At the r2SCAN+rVV10 level, a free-standing (011) film of 8 cation layers cut from polar orthorhombic (Pca21) ZrO2 (polar axis c, at -3% biaxial strain, bare) (remark: not checked against measurements; it may have no barrier to the lower form; only metastable) shows an average bond length d_avg of O coordinated to 2 metal atoms at the surface with negative polarization charge of 2.00 Å, an average Bader charge of 2-fold cation-coordinated oxygen at the negatively polarized surface of -1.25 e, an average bond length d_avg of O coordinated to 3 metal atoms at the surface with negative polarization charge of 2.12 Å and an average Bader charge of 3-fold cation-coordinated oxygen at the negatively polarized surface of -1.31 e. According to r2SCAN+rVV10, a free-standing (001) film of 6 cation layers cut from θ (C2/m) Al2O3 (indexed on a 11.8 × 2.9 × 5.6 Å cell, at -2% biaxial strain, bare) (remark: not checked against measurements) has an average bond length d_avg of surface O coordinated to 2 metal atoms of 1.66 Å, a Bader partial charge averaged over surface oxygen atoms bridging 2 cations of -1.61 e, an average bond length d_avg of surface O coordinated to 4 metal atoms of 1.97 Å and a Bader partial charge averaged over surface oxygen atoms bridging 4 cations of -1.68 e.